First-principles data

[LDA] Pt3Pd2Cu in P-3m1, (10-10) surface, 4.7 Å film (remark: doubtful: it includes the strain energy of another functional's geometry): surface energy = 2.41 J/m2